m-zirconium oxide, point defect Bi_Zr, charge +1, atom: Zr with 7 O at 2.05 to 2.30 Å, 3.5 Å from the defect; r2SCAN ΔSCF (remark: such values missed their lab check, which had only other elements); core-level Zr 3d binding-energy shift (relative to the perfect crystal): 0.22 eV; initial-state part of the Zr 3d shift (relative to the perfect crystal): 0.22 eV; final-state (screening) part of the Zr 3d shift (relative to the perfect crystal): 0.00 eV
orthorhombic Hf0.5Zr0.5O2(100) on amorphous SiO2, Zr atom (bonded to 7 O at 2.09 to 2.32 Å; 3.8 Å from the defect's centre; 3.6 Å into the orthorhombic Hf0.5Zr0.5O2 from the interface) at interstitial H (charge +1; 2.2 Å into the orthorhombic Hf0.5Zr0.5O2 from the interface) in a stack; r2SCAN ΔSCF on HSE06 geometries (remark: atoms' shifts narrowly missed their lab check; one small model of the interface; the alloy is an ordered stand-in); core-level Zr 3d binding-energy shift (relative to the same atom without the defect): 0.25 eV
ordered Hf₀.₅Zr₀.₅O₂ [Pc], point defect W_Hf, polar orthorhombic phase, Hf and Zr in alternate (001) planes, charge +2, atom: Zr with 7 O at 2.12 to 2.26 Å, 3.7 Å from the defect; HSE06 ΔSCF on r2SCAN geometries (remark: such values missed their lab check, which had only other elements); core-level Zr 3d binding-energy shift (relative to the perfect crystal): 0.45 eV
α-quartz SiO2 [P3221], P on Si's site next to Zr on Si's site, charge +1, atom: Zr with 4 O at 1.91 to 2.03 Å, part of the defect; HSE06 ΔSCF on r2SCAN geometries (remark: such values missed their lab check, which had only other elements); core-level Zr 3d binding-energy shift (relative to Zr on Si's site at charge 0): 1.25 eV